First-principles data

Compound; Case; Functional; Remark; Result
β-ZrF4(100) carrying one extra ZrF4 formula unit; ligand transfer F* + SiHCl(CH3)2 → Cl* + SiHF(CH3)2, which hands Cl to the added Zr atom (originally bonded to 6 F), surface unit cell of 1.54 nm²; HSE06-D3(BJ)//r2SCAN+rVV10; "r2SCAN+rVV10 missed its lab check on barriers; a lower path may exist"; "activation barrier (from the adsorbed state) 0.71 eV; transition-state energy (relative to the separated reactants) 0.04 eV; reverse barrier (from the adsorbed products) 0.97 eV; overall barrier (largest rise from any state to a later one, desorption included) 0.83 eV"
bare Si0.5Ge0.5(100), with buckled dimers (p(2×2)); reaction SiH4 → SiH3* + H*, 1.22 nm² cell; rev-vdW-DF2//r2SCAN+rVV10; "r2SCAN+rVV10 missed its lab check on barriers; a lower path may exist; one random arrangement of the alloy"; "activation barrier (from the adsorbed state) 0.46 eV; transition-state energy (relative to the separated reactants) 0.13 eV"
otherwise H-covered Si(110); reaction AsH3(g) → AsH2* + H* (dissociative adsorption) at two bonded surface atoms (bare Si and bare Si), 1.25 nm² cell; HSE06-D3(BJ)//r2SCAN+rVV10 with a CCSD(T) cluster correction; r2SCAN+rVV10 missed its lab check on barriers; "activation barrier (from the adsorbed state) 0.64 eV; transition-state energy (relative to the separated reactants) -0.20 eV; reverse barrier 2.42 eV"
unpassivated Rh(111) surface; reaction HfCl4 → HfCl3* + Cl* (dissociative adsorption), surface cell area 0.99 nm²; r2SCAN+rVV10; "this method missed its lab check on barriers; r2SCAN+rVV10's magnetism here may be an artefact"; "activation barrier (from the adsorbed state) 0.16 eV; transition-state energy (relative to the separated reactants) -2.52 eV; reverse barrier 0.00 eV"
clean (110) facet of W; reaction MoO2(acac)2 → MoO(acac)2* + O* (MoO2(acac)2 = bis(acetylacetonato)dioxomolybdenum), 1.48 nm² surface unit cell; r2SCAN+rVV10; "this method missed its lab check on barriers; a higher saddle may lie on the way; other bonds change too; the adsorbed molecule has a nearly broken bond; the saddle may be that of another motion"; activation barrier (from the adsorbed state) 0.05 eV
clean Si(001)-(2×1); "reaction SiH4(g) → SiH3* + H* (dissociative adsorption; SiH3 goes to the Sb atom and H to the Si atom) at the two atoms of one dimer (bare Si and bare Sb), surface cell area 2.36 nm²"; r2SCAN+rVV10; "this method missed its lab check on barriers; a barrierless path may exist; a lower path may exist; other bonds change too; the saddle covers only part of the step"; "activation barrier (from the adsorbed state) 0.62 eV; transition-state energy (relative to the separated reactants) 0.39 eV"
hydroxylated monoclinic HfO2(-111), with 2.3 terminal OH and 2.3 bridging OH per nm²; "reaction Ru(chd)(CO)3 → Ru(chd)(CO)2* + CO (neutral ligand's displacement; chd = 1,3-cyclohexadiene), 1.31 nm² cell"; HSE06-D3(BJ)//r2SCAN+rVV10; not checked against measurements; "activation barrier (from the adsorbed state) 1.37 eV; transition-state energy (relative to the separated reactants) 0.34 eV; reverse barrier (from the adsorbed products) 0.36 eV; overall barrier (largest rise from any state to a later one, desorption included) 1.37 eV"
AlN(10-10) surface passivated with one fluorine atom on every top-layer aluminum and one hydrogen atom on every top-layer nitrogen; etch step *AlF + *NH + HF(g) + H2O(g) → *AlF-F + *NH-H + H2O(g) (HF splitting its H-F bond over AlF and NH, with H2O as the proton's relay), 0.93 nm² supercell; RPBE//r2SCAN+rVV10; not checked against measurements; "activation barrier (from the adsorbed state) 1.97 eV; transition-state energy (relative to the separated reactants) 1.45 eV; reverse barrier (from an intermediate) 0.29 eV; overall barrier (largest rise from any state to a later one, desorption included) 2.03 eV"
clean TiN(100) surface; "reaction [C6H4N3]* + MoCl5 → Cl* + [C6H4N3]MoCl4* at a full inhibitor layer of benzotriazole (bound by benzotriazole → C6H4N3* + ½ H2; 5.0 per nm²), 1.78 nm² surface unit cell"; optB88-vdW//r2SCAN+rVV10; "not checked against measurements; a structure isn't fully relaxed; from a constrained structure, not a true saddle; its electronic state is in doubt; the adsorbed precursor is ionized, so this holds only at about one per cell"; activation barrier (from the adsorbed state) 6.65 eV
bare Pt(111); reaction Mo(cht)(CO)3 → Mo(cht)(CO)2* + CO* (Mo(cht)(CO)3 = tricarbonyl(cycloheptatriene)molybdenum), 1.07 nm² cell; RPBE//r2SCAN+rVV10; "r2SCAN+rVV10 missed its lab check on barriers; a lower, reacted state exists; crowded by its periodic images; its electronic state is in doubt; the adsorbed molecule has a nearly broken bond"; activation barrier (from the adsorbed state) 0.47 eV
clean (111) facet of Cu; reaction Mo(MeCp)(CO)2(NO) → O* + C8H7MoNO2* (Mo(MeCp)(CO)2(NO) = dicarbonyl(methylcyclopentadienyl)(nitrosyl)molybdenum), 0.88 nm² surface unit cell; RPBE//r2SCAN+rVV10; r2SCAN+rVV10 missed its lab check on barriers; "activation barrier (from the adsorbed state) 1.20 eV; transition-state energy (relative to the separated reactants) 2.39 eV"
otherwise clean (11-20)-oriented GaN surface; reaction H* + H* → H2(g) (recombinative desorption) at two bonded surface atoms (Ga-H and N-H), surface cell area 1.14 nm²; r2SCAN+rVV10; this method missed its lab check on barriers; "activation barrier 2.09 eV; reverse barrier (from the adsorbed products) 1.01 eV"